DFT results

Q: What does PBEsol give for InGaAl3As5 (space group Imm2)?
A: The E$_f$ is -0.35 eV per atom.